DFT results

Calculations on Pa(HPO3)2 (space group P-3m1, #164) with r²SCAN+rVV10 yield a per-atom electron population of the occupied Pa(6d) states of 1.4, a VBM-referenced center of mass of the occupied Pa 6d partial DOS of -7.05 eV, a per-atom electron population of the occupied Pa(5f) states of 1.7, a VBM-referenced center of mass of the occupied Pa 5f partial DOS of -2.30 eV, a per-atom electron population of the occupied H(1s) states of 1.0 and a VBM-referenced center of mass of the occupied H 1s partial DOS of -7.20 eV.
With r²SCAN, we obtain for SrNi2IrGa4 (space group R-3m, #166) a per-atom electron population of the occupied Ga(4p) states of 2.4 and an occupied Ga 4p band center relative to the Fermi level of -3.52 eV.
With r²SCAN+U, we obtain for Ca2GdMoO6 (space group P21/c, #14) a gadolinium site moment of 6.84 μ_B and a molybdenum site moment of 0.54 μ_B.
Calculations on Ga2S3 (space group Imm2, #44) with r²SCAN shifted to the HSE06 gap yield a calculated excess of the optical onset over the energy gap of 0.41 eV, a direct absorption edge (α = 10 μm⁻¹) of 4.39 eV, a linear absorption coefficient (direct transitions, 589 nm) of 0.00 per μm and an ideal PCE at 0.5 μm absorber thickness (direct transitions only) of 5.0 %.